Crystal	Space group	Functional	Result
ordered Cd0.2Hg0.4Zn0.4Se	I-4m2	Stillinger-Weber (force field)	G_Hill 24.21 GPa; polycrystalline Young's modulus (Hill) 63.67 GPa; C11 98.62 GPa; C12 33.86 GPa; C13 42.84 GPa; C33 80.91 GPa
Y2RhSi2	P4/mbm	PET-MAD-S 1.6 (machine-learned potential)	G_Hill 71.72 GPa; polycrystalline Young's modulus (Hill) 177.7 GPa; C11 193.5 GPa; C12 80.81 GPa; C13 68.30 GPa; C33 199.0 GPa
MnCoPd2Ni8	I4mm	MACE-MPA-0 (machine-learned potential)	G_Hill 85.62 GPa; polycrystalline Young's modulus (Hill) 223.3 GPa; ω_max(Γ) of the simulation cell 252.0 1/cm; excess enthalpy over a mechanical mixture of P4mm CoPdNi4 and P4mm MnPdNi4 -9.985 meV/atom; polycrystalline Poisson's ratio ν (Hill average) 0.304; polycrystalline longitudinal elastic wave velocity vl 5.741 km/s
La3AuAg3	Imm2	MACE-MPA-0 (machine-learned potential)	G_Hill 12.23 GPa; polycrystalline Young's modulus (Hill) 33.81 GPa; polycrystalline Poisson's ratio ν (Hill average) 0.382; polycrystalline longitudinal elastic wave velocity vl 2.802 km/s; S-wave velocity of the polycrystalline material 1.224 km/s; Debye temperature ΘD from the average sound velocity 136.8 K
CoCu5Pd3	Imm2	MACE-MPA-0 (machine-learned potential)	G_Hill 49.42 GPa; polycrystalline Young's modulus (Hill) 132.9 GPa; ω_max(Γ) of the simulation cell 205.6 1/cm; excess enthalpy over a mechanical mixture of I4/mmm CoPd8 and I4/mmm CoCu8 -77.12 meV/atom; polycrystalline Poisson's ratio ν (Hill average) 0.345; polycrystalline longitudinal elastic wave velocity vl 4.634 km/s
SrAg2Al2	P4/nmm	PET-OMat-S (machine-learned potential)	G_Hill 18.08 GPa; polycrystalline Young's modulus (Hill) 48.92 GPa; C11 76.94 GPa; C12 35.73 GPa; C13 49.72 GPa; C33 75.56 GPa
CaTa2Ru3	P4/mmm	SevenNet-l3i5 (machine-learned potential)	G_Hill 42.14 GPa; polycrystalline Young's modulus (Hill) 114.6 GPa; C11 223.7 GPa; C12 102.9 GPa; C13 102.5 GPa; C33 174.9 GPa
In2Ga3N3As2	Cm	PET-OMAD-S (machine-learned potential)	G_Hill 48.46 GPa; polycrystalline Young's modulus (Hill) 125.7 GPa; polycrystalline Poisson's ratio ν (Hill average) 0.297; empirically estimated Vickers hardness 7.317 GPa; polycrystalline longitudinal elastic wave velocity vl 5.176 km/s; S-wave velocity of the polycrystalline material 2.783 km/s
ordered Ta0.5Nb0.5N	P-6m2	MACE-MPA-0 (machine-learned potential)	G_Hill 174.5 GPa; polycrystalline Young's modulus (Hill) 457.5 GPa; C11 672.0 GPa; C12 279.0 GPa; C13 233.7 GPa; C33 801.3 GPa
BeZn3SeS3	R3m	PET-MAD-S 1.6 (machine-learned potential)	G_Hill 40.27 GPa; polycrystalline Young's modulus (Hill) 102.5 GPa; ω_max(Γ) of the simulation cell 498.4 1/cm; excess enthalpy over a mechanical mixture of P-43m BeZn3Se4 and P-43m BeZn3S4 9.193 meV/atom; polycrystalline Poisson's ratio ν (Hill average) 0.273; polycrystalline longitudinal elastic wave velocity vl 5.558 km/s
Sb2STe2	P2/m	PET-OMAD-S+D3(BJ) (machine-learned potential)	G_Hill 22.19 GPa; polycrystalline Young's modulus (Hill) 57.37 GPa; polycrystalline Poisson's ratio ν (Hill average) 0.293
HfZrPd2Ge2	Pmn21	PET-OMat-S+D3(BJ) (machine-learned potential)	G_Hill 78.25 GPa; polycrystalline Young's modulus (Hill) 202.2 GPa; ω_max(Γ) of the simulation cell 257.0 1/cm; excess enthalpy over a mechanical mixture of Pnma ZrPdGe and Pnma HfPdGe -0.441 meV/atom; polycrystalline Poisson's ratio ν (Hill average) 0.292; polycrystalline longitudinal elastic wave velocity vl 5.051 km/s
Ga5BN6	P-62m	r2SCAN+rVV10	G_Hill 52.71 GPa; polycrystalline Young's modulus (Hill) 136.5 GPa; polycrystalline Poisson's ratio ν (Hill average) 0.295
SrNi2Ga2	P4/nmm	SevenNet-l3i5 (machine-learned potential)	G_Hill 16.85 GPa; polycrystalline Young's modulus (Hill) 47.27 GPa; C11 110.5 GPa; C12 51.89 GPa; C13 76.04 GPa; C33 111.0 GPa
CuCdGaS3	Cm	r2SCAN	G_Hill 27.42 GPa; polycrystalline Young's modulus (Hill) 73.06 GPa; polycrystalline Poisson's ratio ν (Hill average) 0.332; polycrystalline longitudinal elastic wave velocity vl 4.884 km/s; S-wave velocity of the polycrystalline material 2.449 km/s; Debye temperature ΘD from the average sound velocity 297.9 K
AuCuGa2O4	P-6m2	PBEsol	G_Hill 60.45 GPa; polycrystalline Young's modulus (Hill) 162.3 GPa; C11 250.4 GPa; C12 95.54 GPa; C13 111.5 GPa
Sn4Pb3GeSe2Te6	Pm	PET-MAD-S 1.6 (machine-learned potential)	G_Hill 15.15 GPa; polycrystalline Young's modulus (Hill) 37.88 GPa; ω_max(Γ) of the simulation cell 163.2 1/cm; excess enthalpy over a mechanical mixture of R3m Sn2Ge2SeTe3 and R3m Sn2Pb2SeTe3 9.073 meV/atom; polycrystalline Poisson's ratio ν (Hill average) 0.250; polycrystalline longitudinal elastic wave velocity vl 2.600 km/s
HfSn3S5Se3	Pm	PET-MAD-S 1.6+D3(BJ) (machine-learned potential)	G_Hill 20.49 GPa; polycrystalline Young's modulus (Hill) 51.60 GPa; polycrystalline Poisson's ratio ν (Hill average) 0.259
ordered Sn0.6Si0.4	Imma	GFN1-xTB (tight binding)	G_Hill 20.61 GPa; polycrystalline Young's modulus (Hill) 56.01 GPa; polycrystalline Poisson's ratio ν (Hill average) 0.359; empirically estimated Vickers hardness 3.111 GPa; polycrystalline longitudinal elastic wave velocity vl 4.402 km/s; S-wave velocity of the polycrystalline material 2.064 km/s
Sc3Ru2Ga	P4/mmm	PET-OMAD-S (machine-learned potential)	G_Hill 59.08 GPa; polycrystalline Young's modulus (Hill) 151.6 GPa; C11 221.7 GPa; C12 68.74 GPa; C13 76.79 GPa; C33 168.1 GPa
ordered In0.4Ga0.6P0.4Sb0.6	Cm	PET-OMat-S+D3(BJ) (machine-learned potential)	G_Hill 28.55 GPa; polycrystalline Young's modulus (Hill) 72.92 GPa; polycrystalline Poisson's ratio ν (Hill average) 0.277; empirically estimated Vickers hardness 4.311 GPa; polycrystalline longitudinal elastic wave velocity vl 4.182 km/s; S-wave velocity of the polycrystalline material 2.322 km/s
K2PbW2O8	R-3m	PET-MAD-S 1.6 (machine-learned potential)	G_Hill 12.72 GPa; polycrystalline Young's modulus (Hill) 34.70 GPa; C11 58.57 GPa; C12 25.37 GPa; C13 32.52 GPa; C33 102.2 GPa
ordered Cd0.2Zn0.8O	I-4	MACE-MPA-0 (machine-learned potential)	G_Hill 34.51 GPa; polycrystalline Young's modulus (Hill) 94.34 GPa; C11 154.1 GPa; C12 92.54 GPa; C13 106.8 GPa; C33 141.6 GPa
AlB2AsPSb	Cm	HSE06	G_Hill 78.14 GPa; polycrystalline Young's modulus (Hill) 187.9 GPa; excess enthalpy over a mechanical mixture of P3m1 AlB2P2Sb and P3m1 AlB2As2Sb 1.108 meV/atom; polycrystalline Poisson's ratio ν (Hill average) 0.203; empirically estimated Vickers hardness 11.80 GPa; polycrystalline longitudinal elastic wave velocity vl 6.897 km/s
LaIrPtSi2	P4/nmm	PET-OMAD-S (machine-learned potential)	G_Hill 70.55 GPa; polycrystalline Young's modulus (Hill) 183.8 GPa; C11 241.8 GPa; C12 122.2 GPa; C13 113.5 GPa; C33 220.0 GPa
BaAuIn2Ge	I4mm	PET-OMAD-S (machine-learned potential)	G_Hill 26.89 GPa; polycrystalline Young's modulus (Hill) 69.18 GPa; C11 81.29 GPa; C12 33.40 GPa; C13 42.19 GPa; C33 89.84 GPa
MnCo3Ni4Al8	I4/mmm	MACE-MPA-0 (machine-learned potential)	G_Hill 84.81 GPa; polycrystalline Young's modulus (Hill) 217.0 GPa; ω_max(Γ) of the simulation cell 349.2 1/cm; excess enthalpy over a mechanical mixture of P4/mmm MnNiAl2 and P4/mmm CoNiAl2 11.28 meV/atom; polycrystalline Poisson's ratio ν (Hill average) 0.279; polycrystalline longitudinal elastic wave velocity vl 6.835 km/s
Mn2FePtNiPd7	Cm	PET-OMat-S (machine-learned potential)	G_Hill 62.86 GPa; polycrystalline Young's modulus (Hill) 165.8 GPa; ω_max(Γ) of the simulation cell 229.9 1/cm; excess enthalpy over a mechanical mixture of Cm Mn2FePtNi8 and Cm Mn2FePtPd8 13.52 meV/atom; polycrystalline Poisson's ratio ν (Hill average) 0.319; polycrystalline longitudinal elastic wave velocity vl 4.625 km/s
Co2Ni3Cu2	Cm	EAM (force field)	G_Hill 73.13 GPa; polycrystalline Young's modulus (Hill) 190.7 GPa; ω_max(Γ) of the simulation cell 288.6 1/cm; excess enthalpy over a mechanical mixture of C2/m Co5Cu2 and C2/m Ni5Cu2 0.405 meV/atom; polycrystalline Poisson's ratio ν (Hill average) 0.304; polycrystalline longitudinal elastic wave velocity vl 5.397 km/s
Mo2W6Cr	Immm	PET-OMat-S (machine-learned potential)	G_Hill 130.4 GPa; polycrystalline Young's modulus (Hill) 338.1 GPa; ω_max(Γ) of the simulation cell 264.6 1/cm; excess enthalpy over a mechanical mixture of I4/mmm Mo8Cr and I4/mmm W8Cr -8.295 meV/atom; polycrystalline Poisson's ratio ν (Hill average) 0.296; polycrystalline longitudinal elastic wave velocity vl 5.320 km/s
Mn2FeCo	R3m	MACE-MPA-0 (machine-learned potential)	G_Hill 77.17 GPa; polycrystalline Young's modulus (Hill) 198.3 GPa; C11 291.1 GPa; C12 99.04 GPa; C13 63.57 GPa; C33 347.1 GPa
Hf4NbVGe4	P4/m	PET-OMat-S (machine-learned potential)	G_Hill 87.54 GPa; polycrystalline Young's modulus (Hill) 219.3 GPa; ω_max(Γ) of the simulation cell 270.1 1/cm; excess enthalpy over a mechanical mixture of P4/mbm Hf2NbGe2 and P4/mbm Hf2VGe2 2.584 meV/atom; polycrystalline Poisson's ratio ν (Hill average) 0.253; polycrystalline longitudinal elastic wave velocity vl 4.975 km/s